Computed values

With Stillinger-Weber (force field), we obtain for cubic CdTe ((001) in-plane biaxial strain of +3%) an elastic strain energy of 8.560 meV atom⁻¹ and a mean in-plane stress (negative in compression) of 1.290 GPa.
With PBE, we obtain for Na2Te (Fm-3m, #225) (under uniaxial strain of -0.8% in the [110] direction) an elastic strain energy of 0.207 meV atom⁻¹ and an axial stress under uniaxial loading (tensile positive) of -0.246 GPa.
With MACE-MPA-0 (machine-learned potential), we obtain for D022 VAl3 (I4/mmm) (+2% biaxial strain in the (001) plane) an elastic strain energy of 9.162 meV atom⁻¹ and a mean in-plane stress (negative in compression) of 4.907 GPa.
With MACE-MPA-0 (machine-learned potential), we obtain for ordered Ge0.25Si0.75 (P-4m2, #115) ((001) in-plane biaxial strain of -0.8%) an elastic strain energy of 1.010 meV atom⁻¹ and a mean in-plane stress (negative in compression) of -0.966 GPa.